Computed values

At the PBE+SOC level, tetragonal NbRu shows a DOS near E_F (about ±0.2 eV) of 1.238 states/eV per atom, a ⟨v_F⟩ of 4.391 10⁵ m/s and an energy per atom referenced to the CsCl-type structure of -26.16 meV/atom. According to DFT-r2SCAN, ordered Sb2Se0.75Te0.25 (space group P3m1) (-3.6% equibiaxial strain in (0001), other strain components zero) has a strain energy E_s of 27.01 meV/atom and an average in-plane normal stress (+ tensile, − compressive) of -4.430 GPa. According to AM05, Ba2FeNbO6 (space group P4/mmm) (-2% biaxial strain in the (110) plane) (remark: not the ground state) has a total magnetic moment per atom of 0.38 μB/atom. At the DFT-PBE level, BaLa3As3S (space group P-6m2) shows a hole effective mass m_h* harmonically averaged over directions of 0.371 m0. According to r2SCAN+D3(BJ)-ATM, antifluorite Rb2Se (space group Fm-3m) (+2.4% biaxial strain in the (110) plane, other dimensions held) has a static ε_r of 6.0. According to rev-vdW-DF2, SiPI (space group P3m1) has a cell volume per atom of 24.0 Å^3/atom. According to DFT-r2SCAN, aluminium oxide (space group R3m) (+1.5% isotropic strain within the (0001) plane) has a lowest zone-centre optic mode frequency (negative when imaginary) of 227.0 cm-1. According to SevenNet-l3i5 (machine-learned potential), ordered In0.5Ga0.5Sb (space group P3m1) has a cell volume per atom of 33.4 Å^3/atom. At the DFT-PBEsol level, CoCuNiPt (space group Pmmm) (+1.5% isotropic strain within the (100) plane) (remark: doubtful: it includes the strain energy of another functional's geometry) shows a strain energy E_s of -3.158 meV/atom. According to MACE-MPA-0 (machine-learned potential), Li4CoZnIn2 (space group R3m) (remark: without LO-TO splitting) has an ω_max(Γ) of 370 cm-1. According to DFT-PBE, Au2PbSnO4 (space group P-3m1) (at 10 GPa) has a theoretical band gap of 0.00 eV. At the DFT-PBE level, CoFe7 (space group Cmmm) (remark: doubtful: it includes the strain energy of another functional's geometry) shows an E_form of 0.00 eV/atom.